DFT results

LAK on r2SCAN geometries run on amorphous indium zinc oxide with an atomic In:Zn ratio of 1:5, Zn atom (bonded to 4 O; 2.82 Å from the defect) at an O vacancy with one H 2.3 Å away (charge -1; as H on metal; the missing O was bonded to 1 In and 4 Zn; the metals nearest to the vacant site are Zn at 1.5 Å, Zn at 1.7 Å, Zn at 2.0 Å, Zn at 2.4 Å and In at 2.4 Å) (remark: such values missed their lab check; a learned potential made the glass; it may ionize in a larger cell; metals trap two of the electrons, and in HSE06 such forms are almost never as stable as charge +1) finished: ⁶⁷Zn NMR quadrupolar coupling parameter C_Q = -9.4 MHz
r2SCAN with semicore states run on amorphous indium zinc oxide with an atomic In:Zn ratio of 1:2, Zn atom (bonded to 4 O at 1.90 to 2.05 Å), pristine structure from quench run 5 (remark: such values missed their lab check; a learned potential made the glass) finished: ⁶⁷Zn NMR quadrupolar coupling parameter C_Q = 27.1 MHz
HSE06 on r2SCAN geometries run on amorphous gallium zinc oxide with an atomic Ga:Zn ratio of 1:2, Zn atom (bonded to 4 O; 2.54 Å from the defect) at interstitial H (charge -1; as a hydroxyl; nearest metals Zn at 2.2 Å, Zn at 2.4 Å, Zn at 2.4 Å, Zn at 2.5 Å and Zn at 2.6 Å) (remark: such values missed their lab check; a learned potential made the glass; metals trap two of the electrons, and in HSE06 such forms are almost never as stable as charge +1; includes a lasting rearrangement of the glass) finished: ⁶⁷Zn NMR quadrupolar coupling parameter C_Q = 36.6 MHz
LAK on r2SCAN geometries run on amorphous indium zinc oxide with an atomic In:Zn ratio of 2:1, Zn atom (bonded to 4 O at 1.88 to 2.06 Å), pristine structure from quench run 8 (remark: such values missed their lab check; a learned potential made the glass) finished: ⁶⁷Zn NMR quadrupolar coupling parameter C_Q = -23.1 MHz
LAK on r2SCAN geometries run on amorphous In-Ga-Zn oxide (In:Ga:Zn = 1:2:1), Zn atom (with a share of the trapped electrons; neighbours O at 2.00, 2.06 and 2.16 Å; nearest metal Zn at 2.53 Å; 6.23 Å from the defect) at interstitial H (charge -1; as a hydroxyl; nearest metals Ga at 2.5 Å, In at 2.7 Å, In at 3.0 Å, Ga at 3.1 Å and Zn at 3.1 Å) (remark: such values missed their lab check; a learned potential made the glass; it may ionize in a larger cell; metals trap two of the electrons, and in HSE06 such forms are almost never as stable as charge +1) finished: ⁶⁷Zn NMR quadrupolar coupling parameter C_Q = 19.9 MHz, EFG asymmetry parameter η = 0.85
LAK on r2SCAN geometries run on amorphous indium zinc oxide with an atomic In:Zn ratio of 1:3, Zn atom (bonded to 4 O; 3.96 Å from the defect) at interstitial H (charge +1; as a hydroxyl; nearest metals Zn at 2.4 Å, Zn at 2.5 Å, Zn at 2.7 Å, In at 2.8 Å and Zn at 3.0 Å) (remark: such values missed their lab check; a learned potential made the glass) finished: ⁶⁷Zn NMR quadrupolar coupling parameter C_Q = 18.0 MHz
HSE06 on r2SCAN geometries run on amorphous phase of In-Ga-Zn-O with 1:1:4 cation stoichiometry, Zn atom (bonded to 4 O; 3.78 Å from the defect) at an O vacancy holding two H (charge 0; as two H on metals; the missing O was bonded to 1 In, 1 Ga and 2 Zn; nearest metals Ga at 1.8 Å, Zn at 2.1 Å, In at 2.4 Å, Zn at 2.6 Å and Ga at 3.3 Å) (remark: such values missed their lab check; a learned potential made the glass) finished: ⁶⁷Zn NMR quadrupolar coupling parameter C_Q = 16.1 MHz
LAK on r2SCAN geometries run on amorphous phase of In-Ga-Zn-O with 5:1:6 cation stoichiometry, Zn atom (neighbours O at 1.95, 1.97 and 1.98 Å; H at 1.66 Å; nearest metal Zn at 2.92 Å; 1.66 Å from the defect) at an O vacancy holding two H (charge +2; as one H on metal and a hydroxyl; the missing O was bonded to 1 In and 2 Zn; nearest metals Zn at 1.9 Å, Zn at 2.0 Å, In at 2.2 Å, Zn at 2.7 Å and Zn at 3.1 Å) (remark: such values missed their lab check; a learned potential made the glass) finished: ⁶⁷Zn NMR quadrupolar coupling parameter C_Q = 11.9 MHz, EFG asymmetry parameter η = 0.73